Calculated properties

According to DFT-PBEsol, CuPtF6 [R-3] (uniaxial strain ∥ [0001]: +1%) (remark: without LO-TO splitting) has an ω_max(Γ) of 556 cm^-1.
According to PET-OMat-S (machine-learned potential), Zn6S5Te [Cm] (uniaxial ε_[010] = +2%, ε⊥ = 0) (remark: without LO-TO splitting) has an ω_max(Γ) of 313 cm^-1.
According to rev-vdW-DF2, Te2As2S [R-3m] (at 1 GPa) (remark: without LO-TO splitting) has an ω_max(Γ) of 224 cm^-1.
According to PET-MAD-S 1.6 (machine-learned potential), In7N2P4As [R3m] (uniaxial strain ∥ [11-20]: -2.25%) (remark: without LO-TO splitting) has an ω_max(Γ) of 533 cm^-1.